DFT results

| crystal | space group | functional | result |
|---|---|---|---|
| Ti2RhPd | P4/mmm, tetragonal | r2SCAN | max. atomic-sphere spin moment ms 0.50 μ_B |
| Li4Ni5O10 | P-1, triclinic | r2SCAN+U | calculated Eg (direct) 0.93 eV |
| LiAc2InS5 | Cmc21 | r2SCAN | volume 23.7 Å^3/atom |
| CsCaCrF6 | Imma, orthorhombic | r2SCAN+U shifted to the HSE06 gap | static refractive index n(0) 1.46; ε_inf 2.14; index of refraction n for 589 nm light 1.47; zero-frequency electronic birefringence Δn(0) 0.010; birefringence (λ = 589 nm) 0.011; V-number 80 |
| K3Ag3ZnF8 | R-3m | r2SCAN | valence-band separation Ev1 − Ev2 0.00 eV |
| hafnium(IV) telluride | R-3m, rhombohedral | r2SCAN+rVV10 | ratio of absorption cross-section to particle volume for a small sphere suspended in water at wavelengths of 400 to 700 nm 20 μm²/μm³; ratio of absorption cross-section to particle volume for a small sphere suspended in water at wavelengths of 700 to 1350 nm 2.1 μm²/μm³ |
| titanium diphosphide | I4/mcm, tetragonal | r2SCAN | (ρλ)_max (worst transport axis) 39.9 ×10⁻¹⁶ Ω m² |
| CaHf5N6 | C2/m, monoclinic | r2SCAN | electric field gradient (EFG) Vzz at calcium nuclei -0.35 ×10²¹ V/m²; EFG asymmetry parameter η at the Ca site 0.41; abs(CQ) for Ca 0.347 MHz; maximum calcium nuclear quadrupole resonance (NQR) frequency 0.073 MHz |